When InGa5P5As (#156) is calculated with PBEsol, the aggregate shear-wave velocity VS is 3.212 km s⁻¹ and the θD from elastic constants is 382.6 K. When MgY3N (#221) is calculated with r2SCAN, the E_form is -0.9 eV/atom.